First-principles data

Task: estimate the optB88-vdW//rev-vdW-DF2 result for the reaction RhF6(g) + 3 H2O(g) → Rh(s) + 3/2 O2(g) + 6 HF(g) (remark: this method missed its lab check, putting depositions too far uphill).
Answer: electronic reaction energy ΔEr 0.22 eV, free energy of reaction, ΔGr, at 200 °C and a partial pressure of 1 bar for each gas -2.29 eV, free energy of reaction, ΔGr, at 300 °C and a partial pressure of 1 bar for each gas -2.78 eV and free energy of reaction, ΔGr, at 400 °C and a partial pressure of 1 bar for each gas -3.26 eV

Q: What does r²SCAN + dilute-defect thermodynamics give for lanthanum disilicide (LaSi2) (I4_1/amd) (0.2 at.% excess La) (remark: this method missed its lab check on diffusion in compounds; a lower path may exist)?
A: The Q_eff (La vacancy, ∥ c, 300 °C), formation plus migration is 5.59 eV, the total effective activation energy along c for diffusion by vacancy pairs (divacancies) at 300 °C, formation plus migration is 4.11 eV, the effective activation energy of La interstitial diffusion along the c axis at 300 °C (formation + migration) is 6.90 eV and the effective activation energy of Si interstitial diffusion along the c axis at 300 °C (formation + migration) is 4.05 eV.